CaHI (space group P63/mmc)
functional: SCAN
enthalpy of formation: -1.27 eV/atom

Sn3ReS6Se2 (space group P3m1)
functional: PBE+D3(BJ)
enthalpy of formation: -0.22 eV/atom

VRuSi (space group F-43m)
functional: r²SCAN
remark: doubtful: it includes the strain energy of another functional's geometry
enthalpy of formation: -0.30 eV/atom

Sc2YAlO6 (space group R3)
functional: PBEsol
remark: doubtful: it includes the strain energy of another functional's geometry
enthalpy of formation: -3.44 eV/atom

PbCaRu2O6 (space group I-42m)
functional: PBE
enthalpy of formation: -1.37 eV/atom

Mg2Zr3O8 (space group P63mc)
functional: RPBE
remark: doubtful: it includes the strain energy of another functional's geometry
enthalpy of formation: -2.97 eV/atom

SnWO5 (space group Pm)
functional: WC
remark: doubtful: it includes the strain energy of another functional's geometry
enthalpy of formation: -1.83 eV/atom

HoNi4As2 (space group P42/mnm)
functional: PBE
enthalpy of formation: -0.63 eV/atom

InAl5 (space group C2/m)
functional: SevenNet-0 (machine-learned potential)
remark: doubtful: it relaxed to a cell whose proportions differ from the given one's by over 8%
enthalpy of formation: 0.08 eV/atom

MgHg2ZnS4 (space group Pmm2)
functional: PBEsol
enthalpy of formation: -0.63 eV/atom

Zr3SiO4 (space group Imm2)
functional: PBEsol
enthalpy of formation: -2.23 eV/atom

Ga4Al2PAs5 (space group Cm)
functional: PW91
enthalpy of formation: -0.42 eV/atom

ScIn2GaO6 (space group R3)
functional: MACE-MPA-0+D3(BJ) (machine-learned potential)
enthalpy of formation: -2.33 eV/atom

TiV4Si3 (space group I4/mcm)
functional: rev-vdW-DF2
enthalpy of formation: -0.52 eV/atom

LiHTa2O6 (space group R3)
functional: PBEsol
enthalpy of formation: -2.30 eV/atom

RuNbO4 (space group Cmmm)
functional: PBEsol
enthalpy of formation: -1.92 eV/atom

Na4PNI2 (space group P3m1)
functional: PBE
enthalpy of formation: -0.68 eV/atom

CuAgTa2O6 (space group R32)
functional: MACE-MPA-0 (machine-learned potential)
enthalpy of formation: -2.13 eV/atom

Bi3N5 (space group Imm2)
functional: PBE
enthalpy of formation: 1.47 eV/atom

In2GeSiO7 (space group Cm)
functional: LDA
remark: doubtful: it includes the strain energy of another functional's geometry
enthalpy of formation: -2.21 eV/atom

NaLaS2 (space group I41/amd), initial structure: Fdd2
functional: PBE+D3
remark: doubtful: it includes the strain energy of another functional's geometry
enthalpy of formation: -2.00 eV/atom

FeCoPt2 (space group Cmmm)
functional: rSCAN
remark: doubtful: it includes the strain energy of another functional's geometry
enthalpy of formation: -0.26 eV/atom

BaHfIr6Si4 (space group P6/mmm)
functional: PET-OMAD-S (machine-learned potential)
enthalpy of formation: -0.65 eV/atom

TlReS4 (space group I41/amd)
functional: PBEsol
remark: doubtful: it includes the strain energy of another functional's geometry
enthalpy of formation: -0.14 eV/atom

Li3Ga (space group Fm-3m)
functional: PW91
enthalpy of formation: -0.22 eV/atom

Sr2NbRuO6 (space group P4/mbm)
functional: SevenNet-0 (machine-learned potential)
enthalpy of formation: -2.37 eV/atom

TiHf2NbSi4 (space group Pmmm)
functional: PBE
remark: doubtful: it includes the strain energy of another functional's geometry
enthalpy of formation: -0.44 eV/atom

Pb2AsNbO6 (space group Pmm2)
functional: SevenNet-l3i5 (machine-learned potential)
enthalpy of formation: -1.59 eV/atom

Ca2CuBiO4 (space group P4/mmm)
functional: PBE+D3(BJ)
remark: doubtful: it includes the strain energy of another functional's geometry
enthalpy of formation: -1.62 eV/atom

MgScGaSnN4 (space group Pm)
functional: PET-OMat-S (machine-learned potential)
enthalpy of formation: -0.70 eV/atom

Cu2HgSiSe4 (space group I-4)
functional: PBEsol
remark: doubtful: it includes the strain energy of another functional's geometry
enthalpy of formation: -0.26 eV/atom

Li2TaNbO6 (space group R-3)
functional: rSCAN
remark: doubtful: it includes the strain energy of another functional's geometry
enthalpy of formation: -2.91 eV/atom